Within r2SCAN+rVV10, Sc-substituted m-phase HfO2 (P21/c) with a Sc cation fraction of 6.25% and a compensating O-vacancy fraction of 1.56% (ε_xx = ε_yy = -2% referred to the polar phase's (001) plane, this phase's own lowest-energy orientation, one SQS realization, Hf30Sc2O63) is found to have a Born effective charge Z* of Sc (average) of 3.89 e, a Born effective charge Z* of Hf (average) of 5.12 e and a Born effective charge Z* of O (average) of -2.56 e.
Within r2SCAN+rVV10, tetragonal (P42/nmc) ZrO2 with Sc on 6.25% of the cation sites and compensating vacancies on 1.56% of the O sites (clamped to the polar phase's (111) plane at +1% biaxial strain, in its own lowest orientation, one quasi-random Zr30Sc2O63 cell) is found to have a Born effective charge Z* of Sc (average) of 3.97 e, a Born effective charge Z* of Zr (average) of 5.39 e and a Born effective charge Z* of O (average) of -2.69 e.